DFT results

- clean (110) face of TiO₂ in the rutile structure, surface O atom (bonded to 3 Ti, and to Mo of the adsorbate; 1.3 Å below the adsorbate-free surface's top heavy atom) beside the adsorbed product of the step MoO2Cl2 → MoO2Cl* + Cl*, surface concentration Γ = 0.87 nm⁻²: r²SCAN+rVV10 (remark: the product may have lower forms) O-Ti bond length (min) 1.95 Å, maximum O–Ti bond length 2.11 Å, O(surface)-Mo(adsorbate) bond distance 2.36 Å
- TiN(111) with a complete O monolayer at the would-be N positions and 1/3 ML of H bound to O, surface O atom (bonded to 3 Ti; accepting an H bond from N; 0.1 Å below the adsorbate-free surface's top heavy atom) beside reacted N2H4 (turned into H5N2 (with H from the slab, with no bond to the surface)), surface concentration Γ = 1.08 nm⁻²: r²SCAN+rVV10 (remark: an idealized termination; other products may be lower) O-Ti bond length (min) 2.00 Å, maximum O–Ti bond length 2.05 Å, accepted H-bond length (H···acceptor, N donor) 1.61 Å